Computed values

Calculations on a C atom (in a molecule with no bond to the surface; bonded to 2 C and Si) of intact adsorbed SiPh(OMe)3 on α-cristobalite SiO2(101) with 2.4 OSiMe3 and 2.4 OH per nm² (coverage 0.61 per nm²) with r2SCAN+rVV10 (remark: one of several forms of this termination) yield a bond length C-C of 1.40 Å, a bond length C-Si of 1.85 Å and a height above the adsorbate-free surface's top heavy atom of 1.9 Å.